Simulation summary

compound & symmetry & system & method & remark & result \\
\hline
A-La2O3 & - & C incorporated on the O sublattice, spin magnetic moments of 0 and 1 μB in charge states +4 and +3, respectively, metastable in charge state +3 & r2SCAN + one-dimensional multiphonon theory with HSE06 coupling & it has rearranged away from the named sites; one charge is never the lowest (negative U); the host also self-traps holes; the repulsion is overstated; such values missed their lab check badly, and real capture can be far faster & σp (direct multiphonon, 300 K, q = +3) 1e-22 cm² \\
beta-Ga2O3 & - & Ti-vacancy pair (Ti_Ga–V_O), mean bond lengths 2.00 Å to the 6 O neighbours of the Ga site and 1.87 Å to the 3 Ga neighbours of the O site, net magnetization 0 μB at charge +1 and 1 μB at charge 0 & HISS + one-dimensional multiphonon theory with HSE06 coupling & the pair isn't bound at some charges; from an extrapolated curve; such values missed their lab check badly, and real capture can be far faster & direct NMP electron capture cross section, 300 K, charge state +1 1.2e-14 cm² \\
α-Al2O3 & R-3c & Tc on Al's site, net spin 2 μB at charge +2 and 3 μB at charge +1 & DD-r2SCAN + one-dimensional multiphonon theory with HSE06 coupling & such values missed their lab check badly, and real capture can be far faster & σp (direct multiphonon, 300 K, q = +1) 9.3e-19 cm² \\
3C-SiC & F-43m & Mg on Si's site, net spin 2 μB at charge 0 and 1 μB at charge -1 & HISS + one-dimensional multiphonon theory with HSE06 coupling & from an extrapolated curve; other routes probably dominate; such values missed their lab check badly, and real capture can be far faster & direct NMP electron capture cross section, 300 K, charge state 0 1.9e-22 cm²; σp (direct multiphonon, 300 K, q = -1) 2.8e-15 cm² \\
InGaZnO4 & P2/m, #10 & Al-F pair (Al_Ga–F_i), cation-ordered structure, total magnetic moment 1 μB for q = 0 and 0 μB for q = -1 & HSE06 + one-dimensional multiphonon theory & the carrier changes its orbital on the way; depends on where the coupling is taken; such values missed their lab check badly, and real capture can be far faster & direct NMP electron capture cross section, 300 K, charge state 0 2.9e-17 cm²; direct NMP electron capture cross section, 150 K, charge state 0 2e-17 cm²; direct NMP electron capture cross section, 450 K, charge state 0 3.3e-17 cm²; electron trapping coefficient at room temperature via direct multiphonon emission, trap charge state 0 prior to capture 6.8e-10 cm³/s; activation energy of the electron capture cross-section near 300 K, charge state 0 0.01 eV \\
cubic Y2O3 & Ia-3, #206 & Sn incorporated on the Y sublattice, on Y bonded to 6 O at 2.28 Å on average, magnetization 1 μB per cell at charge -2 and 0 μB per cell at charge -3 & r2SCAN + one-dimensional multiphonon theory with HSE06 coupling & one charge is never the lowest (negative U); depends on where the coupling is taken; such values missed their lab check badly, and real capture can be far faster & direct NMP electron capture cross section, 300 K, charge state -2 7e-24 cm² \\
wurtzite GaN & P63mc & As on N's site next to interstitial N, net spin 0 μB at charge +3 and 1 μB at charge +2 & HISS + one-dimensional multiphonon theory with HSE06 coupling & it has rearranged away from the named sites; one charge is never the lowest (negative U); one vibration describes it poorly; from an extrapolated curve; near or past the s-wave limit, so it only shows fast capture; such values missed their lab check badly, and real capture can be far faster & direct NMP electron capture cross section, 300 K, charge state +3 9.6e-13 cm² \\
monoclinic HfO2 & P21/c & interstitial W, net spin 0 μB at charge 0 and 1 μB at charge -1 & DD-r2SCAN + one-dimensional multiphonon theory with HSE06 coupling & the spin is unsure; a lower electronic state was found; from an extrapolated curve; such values missed their lab check badly, and real capture can be far faster & direct NMP electron capture cross section, 300 K, charge state 0 1.1e-15 cm² \\
diamond cubic Si & - & Sb-Te pair (Sb_Si–Te_Si), μ_tot(q = +1) = 0 μB, μ_tot(q = 0) = 1 μB & HSE06 + one-dimensional multiphonon theory & it has rearranged away from the named sites; depends on the cell's size; from an extrapolated curve; near or past the s-wave limit, so it only shows fast capture; such values missed their lab check badly, and real capture can be far faster & direct NMP electron capture cross section, 300 K, charge state +1 2.8e-13 cm²; direct NMP electron capture cross section, 150 K, charge state +1 4.3e-13 cm²; direct NMP electron capture cross section, 450 K, charge state +1 2.1e-13 cm²; electron trapping coefficient at room temperature via direct multiphonon emission, trap charge state +1 prior to capture 5.9e-06 cm³/s; activation energy of the electron capture cross-section near 300 K, charge state +1 -0.02 eV \\
2H-AlN & - & Zn-vacancy pair (Zn_Al–V_N), μ_tot(q = 0) = 0 μB, μ_tot(q = -1) = 1 μB & HISS + one-dimensional multiphonon theory with HSE06 coupling & from an extrapolated curve; such values missed their lab check badly, and real capture can be far faster & direct NMP electron capture cross section, 300 K, charge state 0 1e-15 cm² \\
zinc-blende GaAs & - & As-H pair (As_Ga–H_i), μ_tot(q = 0) = 1 μB, μ_tot(q = -1) = 0 μB & DD-r2SCAN + one-dimensional multiphonon theory with HSE06 coupling & one charge is never the lowest (negative U); such values missed their lab check badly, and real capture can be far faster & direct NMP electron capture cross section, 300 K, charge state 0 2.8e-15 cm² \\
rutile (TiO2) & - & Pt incorporated on the Ti sublattice, μ_tot(q = +2) = 2 μB, μ_tot(q = +1) = 1 μB & HISS + one-dimensional multiphonon theory with HSE06 coupling & the spin is unsure; the carrier changes its orbital on the way; depends on the cell's size; the host also self-traps holes; from an extrapolated curve; such values missed their lab check badly, and real capture can be far faster & σp (direct multiphonon, 300 K, q = +1) 2e-15 cm² \\